Crystal, Symmetry, System, Method, Remark, Result
Ge3As4, I-43d, -1.6% biaxial strain in the (001) plane, r²SCAN, -, energy difference ΔE with respect to the unstrained lattice 1.786 meV atom⁻¹; direction-averaged in-plane stress σip (positive for tension) -0.840 GPa
SnSi5Ge6, P3m1, -1.5% biaxial strain in the (0001) plane, GGA-PBEsol, -, out-of-plane strain normal to (0001) 0.669 %
niobium ditelluride, -, atomically thin sheet, GGA-PBE, without LO-TO splitting, highest optical phonon frequency at Γ 267 cm^-1
InAuSb2, P3m1, -, PET-OMat-S (machine-learned potential), without LO-TO splitting, highest optical phonon frequency at Γ 162 cm^-1